Simulation summary

Crystal & Space group & Functional & Remark & ΔH$_{f}$ [eV atom⁻¹] \\
\hline
MgNi$_{2}$O$_{3}$ & C2/c, monoclinic & HSE06 & not the ground state & -2.0 \\
MgZn$_{5}$S$_{6}$ & P3m1, trigonal & WC & doubtful: it includes the strain energy of another functional's geometry & -0.9 \\